Calculated properties

PBE run on cubic spinel ZnIn2O4, +2.4% [001] uniaxial strain finished: total energy per atom referenced to zero strain = 2.792 meV per atom, longitudinal stress in uniaxial tension (+) or compression (−) = 2.959 GPa
PET-MAD-S 1.6+D3(BJ) (machine-learned potential) run on CdI2-type HfSe2, (0001) biaxial strain, ε = -2% finished: total energy per atom referenced to zero strain = 8.828 meV per atom, average in-plane stress (tensile positive) = -2.946 GPa
PET-OMat-S (machine-learned potential) run on MnFePtNi (Pmm2), (010) biaxial strain, ε = +2% finished: total energy per atom referenced to zero strain = 4.410 meV per atom, average in-plane stress (tensile positive) = 2.713 GPa
rigid-ion Morse (force field) run on Ba2ZrTiO6 (P4/mmm), under uniaxial strain of +1.6% in the [001] direction, other dimensions fixed finished: total energy per atom referenced to zero strain = 3.157 meV per atom, longitudinal stress in uniaxial tension (+) or compression (−) = 4.445 GPa
optB88-vdW run on CdI2-type MgI2 (P-3m1), (0001) biaxial strain, ε = -0.8% finished: total energy per atom referenced to zero strain = 0.726 meV per atom, average in-plane stress (tensile positive) = -0.453 GPa
r2SCAN run on Ta3VN4O4 (Cm), +3% [010] uniaxial strain finished: total energy per atom referenced to zero strain = 9.858 meV per atom, longitudinal stress in uniaxial tension (+) or compression (−) = 8.382 GPa
PET-MAD-S 1.6+D3(BJ) (machine-learned potential) run on β-Y2Si2O7, ε_biax = +3% in the (001) plane, all other strains zero finished: total energy per atom referenced to zero strain = 23.63 meV per atom, average in-plane stress (tensile positive) = 9.218 GPa
PET-OMat-S+D3(BJ) (machine-learned potential) run on BrF3 (Cmc21), +2% [001] uniaxial strain (remark: doubtful: it relaxed to a cell whose proportions differ from the given one's by over 8%) finished: total energy per atom referenced to zero strain = 0.389 meV per atom, longitudinal stress in uniaxial tension (+) or compression (−) = 0.455 GPa